[GFN1-xTB (tight binding)] marshite (CuI), biaxially strained by -2% in the (111) plane: hole mass (harmonic mean over directions) = 0.840 m_e, energy relative to the unstrained cell = 6.852 meV/atom, mean in-plane stress, positive in tension = -1.836 GPa; vs measured: unstrained CuI (F-43m): hole mass = 1.4 m_e (from emission band temperature shift, exciton-electron collision emission)